Computed values

Compound & Symmetry & Case & Method & Result \\
\hline
BeZnS2 & R3m & +1.6% biaxial strain in the (0001) plane, other dimensions held & MS2 & energy relative to the unstrained structure 5.007 meV atom⁻¹; mean in-plane stress (negative in compression) 3.208 GPa \\
Mo4STe7 & P3m1 & -3% uniaxial strain along [0001], other dimensions held & r²SCAN+rVV10 & energy relative to the unstrained structure 3.771 meV atom⁻¹; uniaxial normal stress (compression negative) -1.788 GPa \\
WPd$_2$ & Immm, orthorhombic & +3% isotropic strain within the (001) plane & EAM (force field) & energy relative to the unstrained structure 24.17 meV atom⁻¹; mean in-plane stress (negative in compression) 7.756 GPa \\
ScNi5 & F-43m & +1.6% biaxial strain in the (111) plane & PET-OMAD-S (machine-learned potential) & energy relative to the unstrained structure 6.044 meV atom⁻¹; mean in-plane stress (negative in compression) 4.900 GPa \\